Computed values

Formula & Space group & Theory & Remark & net magnetization [Bohr magnetons per atom] \\
\hline
AcI3 & P63/mmc & r2SCAN+rVV10 & - & 0.00 \\
Sm$_{4}$Re$_{3}$Al$_{5}$ & C222$_{1}$ & DFT-PBEsol & 4f moments left out & 0.00 \\
PdCuAl2 & Fm-3m & DFT (r2SCAN) & - & 0.00 \\
AlOsNCl$_{6}$ & Pc & r2SCAN+rVV10 & - & 0.00 \\
RbV12S4 & Cmmm & DFT (r2SCAN) & the magnetic order is undecided & 0.04 \\
Li$_{18}$Hf$_{8}$TiN$_{18}$ & P-3m1 & r2SCANh & - & 0.00 \\
AgAuTeS3 & P21/m & DFT (r2SCAN) & - & 0.00 \\
Ca$_{3}$Cd$_{2}$As$_{2}$Se$_{2}$ & Pnnm & DFT (r2SCAN) & - & 0.00 \\
Th$_{3}$Ni$_{4}$Sb$_{4}$ & I-42m & DFT (r2SCAN) & - & 0.00 \\
ScZrW$_{2}$MoC$_{5}$ & Pm & DFT (r2SCAN) & - & 0.00 \\
Y3AlO6 & Cmc21 & DFT (r2SCAN) & - & 0.00 \\
ErScNi & Pm & BEEF-vdW & 4f moments left out & 0.00 \\